{"formula": "TaNb6Pt", "sg": "Amm2, no. 38", "xc": "DFT (r2SCAN)", "small-sphere absorption in water over the 400–700 nm range [μm²/μm³]": 13, "small-sphere absorption in water over the 700–1350 nm range [μm²/μm³]": 2.6}
{"formula": "LaRhSi3", "sg": "I4mm, no. 107", "xc": "DFT (r2SCAN)", "L*": 77, "CIE a*": 1, "yellowness (b*)": 2, "CIE 1976 a,b chroma": 2}